[DFT (LDA)] CdMg3ZnS2Te3 (Cm, #8), biaxially strained by -2.4% in the (001) plane: cell volume per atom = 26.5 Å³/atom
[PET-MAD-S 1.6 (machine-learned potential)] Al5NP4 (Imm2): frequency of the lowest Γ-point optical mode (negative values denote imaginary frequencies) = 122.2 cm⁻¹, κ_l,avg (300 K) = 28.07 W/mK, orientation-averaged phonon thermal conductivity at room temperature for isotopically pure material = 28.08 W/mK
[BLYP+U] KHfF5 (Immm, #71): static ε_r = 6.6
[hybrid DFT (HSE06)] InGa4AlP6 (P3m1, #156): computed minimum direct energy gap = 2.129 eV, hole eff. mass (directional harmonic avg.) = 0.328 m_e, G_H = 51.02 GPa, Young's modulus (Voigt–Reuss–Hill average) = 127.3 GPa, elastic stiffness c11 = 159.4 GPa, elastic stiffness c12 = 49.18 GPa
[HSEsol] B2 NiMn (Pm-3m): computed band gap = 0.00 eV [lab value: NiMn (L1_0, P4/mmm): band gap = 0 eV (a metal, no gap)]
[DFT (r2SCAN)] MoTa3 (Immm, #71), at p = 8 GPa: density of states within about 0.2 eV of the Fermi energy = 0.861 states/eV per atom, avg. Fermi velocity v_F = 5.035 10⁵ m/s
[DFT (r2SCAN)] Mo2SnPbO8 (P21, #4): hole eff. mass (directional harmonic avg.) = 2.254 m_e, max. Γ phonon freq. (computed cell) = 935.5 cm⁻¹, ΔH_mix relative to MoSnO4 (P213) and MoPbO4 (P213) = -1.335 meV per atom
[DFT-PBEsol] LaAuCu2 (R3m) (remark: without LO-TO splitting): top zone-centre optical mode = 205 cm⁻¹